crystal & symmetry & theory & remark & result \\
\hline
RbNa2CuO2 & I4/mmm & SevenNet-l3i5 (machine-learned potential) & - & elastic constant C11 57.98 GPa; elastic constant C12 19.95 GPa; elastic constant C13 27.81 GPa; elastic constant C33 32.72 GPa; elastic constant C44 -1.34 GPa \\
rhombohedral ordered SnP0.5As0.5 & R3m, #160 & PET-MAD-S 1.6+D3(BJ) (machine-learned potential) & - & elastic constant C11 74.72 GPa; elastic constant C12 23.93 GPa; elastic constant C13 3.11 GPa; elastic constant C33 29.61 GPa; elastic constant C44 -1.90 GPa \\
tetragonal Hg2SnMgS4 & I-42m, #121 & HISS & doubtful: the cell is unstable against strain in DFT & elastic constant C11 70.35 GPa; elastic constant C12 55.37 GPa; elastic constant C13 49.99 GPa; elastic constant C33 60.44 GPa; elastic constant C44 -24.62 GPa \\
tetragonal VRuHfSi2 & I-4m2, #119 & HSE06 & doubtful: the run may have ended in a false, metastable or unconverged electronic or spin state & elastic constant C11 91.15 GPa; elastic constant C12 110.0 GPa; elastic constant C13 237.9 GPa; elastic constant C33 227.0 GPa \\